Task: estimate the ωB97X-D3(BJ) result for gaseous BH(AsH3)⁺ (doublet, rearranged, cation of: (arsine)hydridoboron).
Answer: ZPVE 0.956 eV, lowest harmonic frequency 334 1/cm and highest normal-mode frequency (harmonic) 2844 1/cm

Q: What does ωB97X-D3(BJ) give for gaseous MgMe2⁻ (doublet, anion of: dimethylmagnesium) (remark: the ion is at best metastable)?
A: The ZPVE is 1.815 eV.

Q: What does ωB97X-D3(BJ) give for gaseous SiH2BrI (name: bromoiodosilane)?
A: The ZPVE is 0.531 eV, the lowest harmonic frequency is 103 1/cm and the highest normal-mode frequency (harmonic) is 2308 1/cm.

Q: What does ωB97X-D3(BJ) give for gaseous TeH⁺ (triplet, cation of: tellurium monohydride)?
A: The ZPVE is 0.135 eV and the harmonic vibrational frequency is 2180 1/cm.

Task: estimate the ωB97X-D3(BJ) result for gaseous InCl3(AsH3)⁻ (doublet, in loosely held pieces, anion of: (arsine)trichloroindium).
Answer: ZPVE 0.715 eV, lowest harmonic frequency 20 1/cm and highest normal-mode frequency (harmonic) 2318 1/cm

Task: estimate the ωB97X-D3(BJ) result for gaseous SiH2(CO)⁺ (doublet, cation of: carbonyldihydridosilicon).
Answer: ZPVE 0.624 eV, lowest harmonic frequency 277 1/cm and highest normal-mode frequency (harmonic) 2342 1/cm

Task: estimate the ωB97X-D3(BJ) result for gaseous RhCl(CO)⁻ (doublet, anion of: carbonylchlororhodium).
Answer: ZPVE 0.242 eV, lowest harmonic frequency 71 1/cm and highest normal-mode frequency (harmonic) 2009 1/cm

Task: estimate the ωB97X-D3(BJ) result for gaseous H2CN (name: methaniminyl radical).
Answer: ZPVE 0.694 eV

Q: What does ωB97X-D3(BJ) give for gaseous SiHBr⁺ (doublet, cation of: bromosilylene)?
A: The ZPVE is 0.205 eV.

Q: What does ωB97X-D3(BJ) give for gaseous GeMeCl3⁻ (doublet, anion of: trichloro(methyl)germane)?
A: The ZPVE is 1.078 eV, the lowest harmonic frequency is 56 1/cm and the highest normal-mode frequency (harmonic) is 3179 1/cm.

Task: estimate the ωB97X-D3(BJ) result for gaseous Ti(MeCp)Cl3⁻ (doublet, anion of: trichloro(methylcyclopentadienyl)titanium).
Answer: ZPVE 3.158 eV

Q: What does ωB97X-D3(BJ) give for gaseous Zn(tBu)⁻ (singlet, anion of: (tert-butyl)zinc)?
A: The ZPVE is 3.212 eV.